r²SCAN gives Ag12GaAl6 (R-3, no. 148) a small-sphere absorption in water over the 400–700 nm range of 15 μm²/μm³ and a small-sphere absorption in water over the 700–1350 nm range of 2.9 μm²/μm³.